[vdW-DF3-opt2] Mg2YSi2 (space group P4/mmm), neutral Si antisite on the Mg site (site 2 of 2), 30-atom host supercell: density of electronic states g(E) within roughly 0.4 eV on either side of the Fermi level = 0.385 states/eV per atom
[SG4] GeSi13C2 (space group Cm), neutral Si vacancy (site 3 of 10), 32-atom cell: density of electronic states g(E) within roughly 0.4 eV on either side of the Fermi level = 0.165 states/eV per atom
[optB88-vdW] TiSn2TaSe8 (space group C2/m), neutral Sn antisite on the Se site (site 3 of 4), 24-atom host supercell: density of electronic states g(E) within roughly 0.4 eV on either side of the Fermi level = 0.406 states/eV per atom
[PBEsol] Ti3TaWC5 (space group R3m), neutral Ti vacancy (site 2 of 3), 40-atom host supercell: density of electronic states g(E) within roughly 0.4 eV on either side of the Fermi level = 0.300 states/eV per atom
[r2SCAN+SOC] Pt4AuZn10 (space group C2/m), neutral interstitial Zn, 45-atom host supercell: density of electronic states g(E) within roughly 0.4 eV on either side of the Fermi level = 0.318 states/eV per atom
[HSE06] Zr2Pd9Cu (space group P4/mmm): density of electronic states g(E) within roughly 0.4 eV on either side of the Fermi level = 0.415 states/eV per atom
[PBEsol] SrAuSi (space group P-6m2), Cd substituting for Au, 1 in 8: density of electronic states g(E) within roughly 0.4 eV on either side of the Fermi level = 0.527 states/eV per atom
[HSE06] La2AgIn3 (space group P3m1), neutral In antisite on the Ag site, 36-atom host supercell: density of electronic states g(E) within roughly 0.4 eV on either side of the Fermi level = 0.364 states/eV per atom
[LDA] Y2RuIn3 (space group P63/mmc): density of electronic states g(E) within roughly 0.4 eV on either side of the Fermi level = 0.606 states/eV per atom
[r2SCAN+D3(BJ)-ATM+SOC] Cu14ZnGe (space group Amm2), neutral Cu vacancy (site 2 of 7), 48-atom host supercell: density of electronic states g(E) within roughly 0.4 eV on either side of the Fermi level = 0.301 states/eV per atom
[r2SCAN+D3(BJ)] Nb2W2S7Te (space group P3m1), neutral Te antisite on the S site (site 1 of 7), 36-atom host supercell: density of electronic states g(E) within roughly 0.4 eV on either side of the Fermi level = 0.426 states/eV per atom
[HSE06] PtTe (space group R-3m), Mg substitutional on Pt, with 7.14% magnesium: density of electronic states g(E) within roughly 0.4 eV on either side of the Fermi level = 0.394 states/eV per atom